Computed values

LaK2RbCl6 (space group R3) / r2SCAN+rVV10 / band centre from the valence band top (filled shells, La 4f): -0.36 eV / electrons per atom (filled shells, Cl 3p): 5.6 / band centre from the valence band top (filled shells, Cl 3p): -0.59 eV